Calculated properties

## amorphous In-Ga-Zn-O (In:Ga:Zn = 2:1:2), In atom (bonded to 5 O; 3.33 Å from the defect) at an O vacancy holding one H (charge -1; as H on metal; the missing O was bonded to 2 Ga and 1 Zn; nearest metals Zn at 1.7 Å, Ga at 1.8 Å, Ga at 2.6 Å, Zn at 2.9 Å and In at 3.2 Å)
HSE06 on r2SCAN geometries results
remark: such values missed their lab check, which had only other elements; a learned potential made the glass; it may ionize in a larger cell; metals trap two of the electrons, and in HSE06 such forms are almost never as stable as charge +1; includes a lasting rearrangement of the glass
quadrupole coupling C_Q of ¹¹⁵In: -209 MHz

## Me2S adsorbed on bare Cu(111), coverage 1.14 per nm², intact
vdW-DF2 results
shortest bond from adsorbate S to surface Cu: 2.53 Å

## wurtzite CdSe [P63mc], P on Se's site
r2SCAN+rVV10 results
distance from the P atom to its nearest neighbour, Cd (charge 0): 2.51 Å
displacement of the P atom from the lattice site (charge 0): 0.05 Å

## gas-phase reaction BMe3(AsH3) → BMe3 + AsH3
ωB97M(2)//PBE0-D3(BJ) results
remark: this method missed its lab check; a ligand is only loosely held
bond dissociation enthalpy at 298 K: 2.9 kJ/mol

## bare amorphous InGaZnO4, etch step HF(g) → F (on 1 Ga) + H (on 1 O) (HF splitting its H-F bond, starting over Ga and O), 1.16 nm² cell
ωB97M-V//r2SCAN+rVV10 results
remark: not checked against measurements; one patch of a glass that a learned potential made; other bonds change too
energy of the same dissociation (from the separated reactants to its lowest product found, which may be bonded otherwise than in the equation): -1.89 eV

## bare Mo(110) surface, reaction Ru(tmm)(CO)3 → C7H5O3Ru* + H* (by C-H scission; Ru(tmm)(CO)3 = tricarbonyl(trimethylenemethane)ruthenium) at a full inhibitor layer of butanal (bound by butanal → C4H7O* + ½ H2; 5.9 per nm²), 1.54 nm² periodic slab model
optB88-vdW//r2SCAN+rVV10 results
remark: not checked against measurements; a higher saddle may lie on the way; an unconfirmed saddle; the inhibitors move aside, over an unknown barrier
transition-state energy (relative to the separated reactants): 2.97 eV
activation barrier (from the adsorbed state): 3.56 eV
shift of the transition-state energy by the inhibitor (inhibited less uninhibited surface, each at its best site): 7.26 eV

## gaseous CH2OH, name: hydroxymethyl radical
ωB97M-V without VV10//ωB97X-D3(BJ) results
dipole moment: 1.49 D

## amorphous indium-zinc oxide (1:1 In:Zn), In atom (bonded to 5 O at 2.04 to 2.26 Å), quenched, defect-free, sample ID 4
LAK on r2SCAN geometries results
remark: such values missed their lab check, which had only other elements; a learned potential made the glass
quadrupole coupling C_Q of ¹¹⁵In: 114 MHz

## bond scission step SiH₄* → SiH₃* + H* on the Co/Si-terminated (100) facet of CoSi decorated with Co adatoms at 20.5 nm⁻², periodic surface cell of 1.17 square nanometres
harmonic transition-state theory on r2SCAN+rVV10//rev-vdW-DF2 results
remark: the same calculation in rev-vdW-DF2 missed its lab check on clean surfaces' barriers; the energy of spin polarization is rev-vdW-DF2's; it may split as it lands; the barrier may be too low, as DFT didn't follow the whole path; the slab's lower magnetic state isn't used
log10 of the forward rate constant in s⁻¹ (200 °C): 12.4
log10 of the forward rate constant in s⁻¹ (300 °C): 12.4
log10 of the forward rate constant in s⁻¹ (400 °C): 12.5

## gaseous Al(acac)3, name: tris(acetylacetonato)aluminium
B2GP-PLYP-D3(BJ)//ωB97X-D3(BJ) results
remark: not checked against measurements
vertical ionization energy: 8.21 eV
adiabatic ionization energy: 7.62 eV
adiabatic electron affinity: -0.06 eV
anion vertical detachment energy: 0.34 eV

## BN [P6₃/mmc], layered hexagonal structure, in tension along [0001], other stresses relaxed
r2SCAN+rVV10 results
true tensile stress (at 1% tensile strain): 0.35 GPa
true tensile stress (at 2.5% tensile strain): 0.80 GPa
true tensile stress (at 5% tensile strain): 1.37 GPa
true tensile stress (at 7.5% tensile strain): 1.76 GPa
true tensile stress (at 10% tensile strain): 2.01 GPa
true tensile stress (at 12.5% tensile strain): 2.15 GPa

## Cl on S's site in free-standing monolayer WS2 (2H) under 2% biaxial tension
r2SCAN+rVV10 results
most stable charge with Fermi level in mid gap: 1 e

## C_O substitution in the TiN(001)/amorphous Al₂O₃/TiN(001) sandwich containing 5.2 extra O per nm², at interface 1, 2.0 Å away from the last atomic plane of the electrode, bonded to 2×Al and 1×Ti, 8.6×10¹³ cm⁻²
HSE06 hybrid DFT results
remark: one site in one model
number of Bader electrons that the electrode gains from the defect: -0.19
Bader charge of the C atom: -1.68 e

## a-Si₃N₄, reaction Si-N + NH3 → Si-NH2 + H-N of one molecule with one Si-N bond, site-averaged over 3 representative bonds
PBE0-D3(BJ) on r2SCAN+rVV10 geometries results
remark: barely checked against measurements; a learned potential made the glass; probably about 0.2 eV too low, to judge by coupled cluster on molecules; many such bonds gave no path; at some sites the attacked bond doesn't fully break; at some sites a higher saddle may lie on the way
transition-state energy (relative to the free gas and the empty glass): 2.40 eV

## Sr-doped rutile TiO₂ with 2 Sr replacing Ti and 2 O vacancies per 8 formula units, lowest-energy configuration in the search, zero-stress geometry, symmetry P1, a ≤ b along the parent rutile axes
DFT-LDA results
remark: not checked against measurements; the rutile cell is probably only metastable; the rutile cell is partly reconstructed; functionals give different forms of the rutile cell
lattice constant a: 4.576 Å
lattice constant b: 4.837 Å
lattice constant c: 3.208 Å
volume per formula unit: 34.59 Å³
largest deviation of a cell angle from 90°: 10.0 degrees

## wurtzite GaN, Sr incorporated on the Ga sublattice, lowest-energy configuration for each charge state
r2SCAN meta-GGA results
remark: not checked against measurements
lowest principal value of the elastic dipole (positive if it expands the crystal) (charge 0): 16.1 eV
middle principal value of the elastic dipole (positive if it expands the crystal) (charge 0): 19.1 eV
highest principal value of the elastic dipole (positive if it expands the crystal) (charge 0): 21.3 eV